hydroxylated wurtzite ZnO(0001), with 5.6 bridging OH per nm², recoil ejection of OH from the surface, recoil group: whole OH, direction: outward normal, O-Zn bonds to surface: 3, depth of group's O below highest atom: 0.96 Å, cell: 1.08 nm², temperature: 0 K | RPBE on r2SCAN geometries (remark: not checked against measurements; not converged with the k-mesh) | E_removal (neutral OH to infinite separation, unrelaxed) 3.57 eV
amorphous In-Ga-Zn-O (In:Ga:Zn = 2:1:3), Zn atom (neighbours O at 1.89, 1.93, 2.10 and 2.12 Å; nearest metal Zn at 2.89 Å; 2.23 Å from the defect) at an O vacancy holding one H (charge 0; as H on metal; the missing O was bonded to 1 In and 2 Zn; nearest metals Zn at 1.9 Å, In at 2.2 Å, Zn at 2.2 Å, In at 2.8 Å and Zn at 3.1 Å) | LAK on r2SCAN geometries (remark: not checked against measurements; a learned potential made the glass; it may ionize in a larger cell; the isotropic part lacks core polarization; this form is never the stable one in HSE06) | Fermi contact term a_iso for ⁶⁷Zn 6.0 MHz | ⁶⁷Zn hyperfine principal value (smallest in magnitude) -1.9 MHz | intermediate-magnitude principal value of the ⁶⁷Zn hyperfine tensor 4.1 MHz | ⁶⁷Zn hyperfine coupling Azz (largest-magnitude principal value) 15.8 MHz
the aqueous cleavage of the Si-Sn bond of SiH2(OH)-SnH3 (a cluster model of SiGeSn) by F⁻, 3 further explicit waters, etchant at 1 mol/L, associative path | ωB97M-V/SMD//B3LYP-D4 (remark: this method missed its lab check) | electronic energy of the pre-reaction complex with respect to the separated reactants -48.3 kJ mol⁻¹ | ΔE_elec of the first intermediate (adduct) vs. separated reactants -44.1 kJ mol⁻¹ | electronic energy of the second intermediate (bond cleaved, new group on the central atom) relative to the separated reactants -85.1 kJ mol⁻¹ | electronic energy of TS3 (H transfer) relative to the separated reactants -30.6 kJ mol⁻¹ | product complex (PC) electronic energy relative to infinitely separated reactants -106.2 kJ mol⁻¹
Pd in place of one Si atom in the top plane of the Si-terminated NbSi2(10-12) surface | rev-vdW-DF2 (remark: this method missed its lab check on pure metals; metastable, as the impurity lies lower away from the site) | E_sub (Pd replacing Si, solid Pd and Si as references) 0.99 eV | segregation energy E_seg with respect to the same type of site at a depth of 4.1 Å (negative if this site is favoured) -0.40 eV
GaAs [F4̄3m], B on Ga's site at the perfect screw dislocation, Burgers vector 1/2⟨110⟩, line along ⟨110⟩, core structure: glide set, reconstructed with a double period, one defect per 16.0 Å of line | DFT (r2SCAN) | nearest-neighbor distance of B at the dislocation core, charge state 0 2.12 Å | Löwdin charge on B at the dislocation core in charge state 0 -0.38 e | lowest-energy site to core center distance (q = 0) 4.5 Å | ΔV/V (Voronoi) of its most favorable site in the clean core (q = 0) -3.1 %
(101̄0) Re surface [P6₃/mmc], 16.7 Å thick slab, relaxed (1×1) surface, cleaved between atomic layers 1.59 Å apart, Re atom 0.66 Å below the topmost atom | DFT (r2SCAN) (remark: in r2SCAN the structure is unstable, or nearly so, even before it's strained) | atomic displacement along the outward surface normal from the bulk-truncated position 0.00 Å | in-plane shift Δr∥ from the bulk lattice site 0.00 Å | partial charge from Bader analysis -0.02 e | nearest-neighbour Re-Re distance 2.704 Å
interstitial H near the interface of amorphous HfO2 on monolayer WS2, 0.4 Å into the monolayer WS2 from interface 2, bonded to 1 O at charge +1, bonded to 1 Hf at charge -1 | HSE06+D3(BJ) (remark: one site in one model) | nearest-neighbour distance of the H atom (H–S), q = 0 1.399 Å | IAO charge of the H atom, charge state 0 0.06 e | peak single-atom spin from Hirshfeld population analysis, on W, in the 0 charge state 0.51 μ_B
hexagonal GeO₂, point defect Ti_Ge, total magnetization (μB): 1 for q = +1, 0 for q = 0 | HSE06 + one-dimensional multiphonon theory (remark: the same atoms are lower as another defect; from an extrapolated curve; such values missed their lab check badly, and real capture can be far faster) | hole capture cross-section σp at 300 K via direct multiphonon emission, defect charge q = 0 before capture 1.3e-17 cm² | hole capture cross-section σp at 150 K via direct multiphonon emission, defect charge q = 0 before capture 1.4e-18 cm² | hole capture cross-section σp at 450 K via direct multiphonon emission, defect charge q = 0 before capture 4.2e-17 cm² | hole capture coefficient Cp at 300 K by direct multiphonon capture, initial charge state 0 4.7e-11 cm³/s | Ea of the hole-capture cross-section σp(T) around 300 K (initial charge state q = 0) 0.08 eV
N DB with two Si back bonds near the Si₃N₄/GaN interfaces on the polar faces, 2.4 Å into the amorphous Si3N4 from interface 2, the N face, (000-1), of GaN against Si3N4, total charge 0, reaction: N• + H2 → N-H + H | HISS (remark: one path at one site in one model; not checked against measurements) | reaction energy referenced to isolated reactants, with the products fully separated 0.23 eV
B2H6 adsorbed on hydroxylated β-Ga2O3(010), with 5.8 terminal OH and 5.8 bridging OH per nm², coverage 0.73 per nm², intact | r2SCAN+rVV10 | E_def(surface) 0.03 eV | deformation energy of the adsorbate 0.01 eV | interaction energy between the deformed adsorbate and the deformed surface -0.48 eV | nonlocal dispersion contribution to the adsorption energy -0.23 eV
amorphous In-Ga-Zn oxide (In:Ga:Zn = 1:1:2), Ga atom (bonded to 4 O; 2.70 Å from the defect) at an O vacancy (charge +2; the missing O was bonded to 1 Ga and 3 Zn; nearest metals Zn at 2.2 Å, Zn at 2.3 Å, Zn at 2.3 Å, Ga at 2.7 Å and Zn at 3.2 Å) | LAK on r2SCAN geometries (remark: such values missed their lab check; a learned potential made the glass) | ⁷¹Ga C_Q -23.1 MHz
monoclinic ZrO2 [P21/c], C on O's site next to Hf on Zr's site, charge -1, spin 1/2, on the O site with 4 Zr at a mean 2.21 Å, about C1 symmetry, nucleus: Zr with 6 O at 2.06 to 2.33 Å and 1 C at 2.19 Å, 2.19 Å from the atom with the most spin | PBEsol on HSE06 geometries (remark: this charge is never the stable one) | quadrupolar coupling constant of ⁹¹Zr -26.2 MHz | spin density integrated over the atom's Voronoi cell 0.023 electrons
the reaction Al(CH3CH(CH2)CH3)* → Al* + CH3CH(CH2)CH3* on Al/Ru-terminated RuAl(110) | harmonic transition-state theory on rev-vdW-DF2 (remark: this method missed its lab check on barriers) | base-10 logarithm of the forward reaction rate constant in s⁻¹ at 200 °C 3.9 | base-10 logarithm of the forward reaction rate constant in s⁻¹ at 300 °C 5.4 | base-10 logarithm of the forward reaction rate constant in s⁻¹ at 400 °C 6.4 | log10 of the site-normalized backward rate constant in s⁻¹ at unit coverages, 300 °C 6.4
amorphous In-Ga-Zn-O (In:Ga:Zn = 2:3:1), O atom (bonded to 2 In and 1 Ga at 1.81 to 2.10 Å), defect-free, melt-quenched sample 3 | HSE06 on r2SCAN geometries (remark: such values missed their lab check; a learned potential made the glass) | ¹⁷O quadrupolar coupling constant C_Q 5.86 MHz
free-standing (100) slab of polar orthorhombic (Pca21) ZrO₂ with 6 cation layers, Zn-doped in the outermost cation plane, 1 Zr replaced and 1 O removed per 1×2 cell of 51 Å², no adsorbates, polar axis c | one-shot HSE06 on r2SCAN+rVV10 orbitals and geometries (remark: not checked against measurements; the k-mesh can miss a band edge) | ionization energy (IE) on the side nearer the dopant atoms 8.41 eV | ionization energy at the surface far from the dopants 8.35 eV | χ (dopant-side surface) 3.18 eV | electron affinity (EA) at the face farther from the dopants 3.12 eV | computed Eg (counting any surface states) 5.23 eV
clean Mo(110), surface Mo atom (bonded to 10 Mo, and to Al of the adsorbate; 0.1 Å below the adsorbate-free surface's top heavy atom) beside the adsorbed product of the step AlHMe2 → AlMe2* + H*, adsorbed at a surface density of 0.89 × 10¹⁴ per cm² | RPBE ΔSCF on r2SCAN+rVV10 geometries (remark: its lab check passed, but had no case like this; the product may have lower forms) | Mo 3d5/2 binding energy (referenced to the Fermi level, calibrated to one measured line) 227.48 eV | ΔEB(Mo 3d5/2) relative to the substrate line -0.41 eV
clean TiN(100), surface Ti atom (bonded to 5 N, and to Cl of the adsorbate; 0.1 Å below the adsorbate-free surface's top heavy atom; one of 2 alike) beside intact adsorbed SiMe2Cl2, adsorbed at a surface density of 0.86 × 10¹⁴ per cm² | PBEsol ΔSCF on r2SCAN+rVV10 geometries (remark: its lab check passed, but had no case like this; partly dissociated, with a bond stretched by over 18%; its calibration, in a metal, may not carry over; at best metastable, as a reacted form is lower) | Ti 2p3/2 binding energy (referenced to the Fermi level, calibrated to one measured line) 454.81 eV
amorphous In-Ga-Zn-O (In:Ga:Zn = 1:4:1), O atom (bonded to 2 Ga and 1 Zn; 3.95 Å from the defect) at an O vacancy holding one H (charge -1; as H on metal; the missing O was bonded to 3 Ga and 1 Zn; nearest metals Ga at 1.5 Å, Ga at 1.8 Å, Zn at 2.2 Å, Ga at 2.4 Å and Zn at 3.4 Å) | DFT (r2SCAN) (remark: such values missed their lab check; a learned potential made the glass; it may ionize in a larger cell; metals trap two of the electrons, and in HSE06 such forms are almost never as stable as charge +1) | ¹⁷O quadrupolar coupling constant C_Q 6.14 MHz | ηQ 0.49
cation-codoped polar orthorhombic Hf₀.₅Zr₀.₅O₂ containing Y (3.12% of cation sites) and P (3.12% of cation sites), stress-free, one Hf₁₅Zr₁₅YPO₆₄ SQS, monodomain, 1 = long axis, 3 = polarization direction with fluorite as the nonpolar reference | hybrid DFT (HSE06) (remark: not checked against measurements) | C11 319 GPa | C22 373 GPa | C33 370 GPa | C23 132 GPa | C13 100 GPa | C12 123 GPa
an O vacancy near the interface of orthorhombic HfO2(100) on amorphous Al2O3, 5.1 Å into the amorphous Al2O3 from interface 2, at a site bonded to 3 Al, Fermi level at the VBM of orthorhombic HfO2, against O2 molecules | DFT (r2SCAN) (remark: one site in one model; not checked against measurements) | formation energy (q = +1) 4.18 eV | formation energy (q = 0) 6.71 eV
In₂O₃ [Ia3̄], bixbyite (Ia-3), shear system (011)[111̄] with the other five stress components relaxed | RPBE (remark: the same calculation in r2SCAN missed its lab check; earlier instabilities weren't tested) | τ_ideal (true shear stress, first peak) 9.77 GPa
SiO₂(101) (α-cristobalite, 4.9 single silanols/nm²), band of the Si-O stretch of OH bonded to Hf and Si (one mode per cell) at the reacting site after the step O-HfCl3* + H2O2 → O-HfCl2(OOH)* + HCl (earlier: HfCl4 binds at O-H and loses Cl as HCl), 1.6 nm² per periodic cell | r2SCAN+rVV10 (remark: the product may have lower forms) | d_avg of the bonds involved in the stretching mode 1.679 Å | k∥ (Cartesian, interatomic, along the bond) 18.4 eV/Å²
3C-SiC (F-43m) with Se on 6.25% of the C sites (3.0×10²¹ cm⁻³), periodic array of neutral dopants, at the undoped r2SCAN lattice, no spin-orbit coupling | LAK on r2SCAN geometries (remark: not checked against measurements; the Fermi level is uncertain) | EF relative to the CB edge 1.047 eV
Cu [Fm3̄m], cleavage through a sheet of Mn on Cu sites in the (111) plane, 1 Mn per primitive in-plane unit cell (planar density 18.09 × 10¹⁴ cm⁻²), electrically neutral cell, fracture plane between layers originally 2.06 Å apart | DFT (r2SCAN) (remark: not checked against measurements) | ideal work of separation to form two relaxed surfaces 3.41 J/m2